Formula	Method	Remark	Electron mean free path at 295 K, as ρλ over the phonon-limited resistivity [nm]	Current-weighted electron mean free path at 295 K [nm]
Heusler MgNi2In	RPBE + Boltzmann transport	the same calculation in r2SCAN missed its lab check	11.1	14.4
L21 Ni2ZnGe	PBEsol + Boltzmann transport	the same calculation in r2SCAN missed its lab check; the mean free path is too short for Boltzmann transport to be reliable	4.32	5.72
Heusler Ni2HfAl	RPBE + Boltzmann transport	the same calculation in r2SCAN missed its lab check; the mean free path is too short for Boltzmann transport to be reliable	2.67	3.08